Simulation summary

formula & symmetry & method & result \\
\hline
Ga$_{6}$Fe$_{6}$Dy & Immm & r²SCAN & nearest neighbours (Fe–Fe) 2.49 Å; nearest neighbours (Fe–Ga) 2.53 Å; nearest neighbours (Dy–Ga) 2.85 Å \\
C$_{4}$H$_{8}$N$_{2}$O$_{3}$ & P2$_{1}$/c & r2SCAN+rVV10 & nearest neighbours (H–N) 1.02 Å; nearest neighbours (C–H) 1.09 Å; nearest neighbours (C–O) 1.24 Å \\
CsAcS2 & R-3m & r2SCAN+rVV10 & nearest neighbours (Ac–S) 3.01 Å; nearest neighbours (Cs–S) 3.56 Å \\
BaCo(PO4)2 & R-3 & r2SCAN+U & nearest neighbours (P–O) 1.52 Å; nearest neighbours (Co–O) 1.87 Å; nearest neighbours (Ba–O) 2.81 Å \\
Pd$_{2}$Ni$_{2}$TiHf$_{2}$As$_{4}$ & Pm & r²SCAN & nearest neighbours (Ni–As) 2.33 Å; nearest neighbours (Pd–As) 2.51 Å; nearest neighbours (Hf–As) 2.65 Å; nearest neighbours (Ti–As) 2.65 Å \\
Cu$_{3}$LiK$_{2}$F$_{12}$ & C2 & r²SCAN & nearest neighbours (Cu–F) 1.84 Å; nearest neighbours (Li–F) 1.95 Å; nearest neighbours (K–F) 2.61 Å \\
Bi$_{3}$Sc$_{10}$Sb$_{3}$ & P-62m & r²SCAN & nearest neighbours (Sc–Sb) 2.88 Å; nearest neighbours (Sc–Bi) 2.90 Å; nearest neighbours (Sc–Sc) 2.92 Å \\
Al$_{2}$AuTi$_{2}$ & P4/mbm & r²SCAN & nearest neighbours (Au–Al) 2.48 Å; nearest neighbours (Ti–Al) 2.73 Å \\